DFT results

1. Cd4TeSe3 (space group Pmm2), (010) surface, ending in CdSe over CdTe, from the bulk band edges: r²SCAN+rVV10 electron affinity 4.78 eV
2. monoclinic Ta$_2$Sm$_2$O$_7$Cl$_2$ (space group C2/m), (001) surface plane, terminated by a half-occupied layer of O, with Cl beneath, from the bulk band edges: r2SCAN (remark: 4f levels left out) electron affinity 5.14 eV
3. orthorhombic BeGeAsP (space group I2$_1$2$_1$2$_1$), (110) surface plane, As-terminated, with BeGe beneath, from the bulk band edges: r2SCAN electron affinity 4.32 eV
4. BeB12C2 (space group R-3m), (10-14) surface, ending in half a plane of Be over 3 B, from the bulk band edges: r2SCAN electron affinity 4.96 eV